First-principles data

GGA-PBE gives Ca$_{3}$NSb (space group Pm$\bar{3}$m, No. 221) a conduction-band effective mass of 0.17 m₀.
GFN1-xTB (tight binding) gives InAl$_{2}$P$_{2}$As (space group I$\bar{4}$m2, No. 119) ((001)-plane biaxial strain: -3%) an elastic strain energy of 10.33 meV atom⁻¹ and a ⟨σ$_{∥}$⟩ (tension positive) of -2.514 GPa.